Compound & Symmetry & Method & E_form [eV/atom] \\
\hline
In7GaSe5S3 & P3m1 & r²SCAN+D3(BJ) & -0.7 \\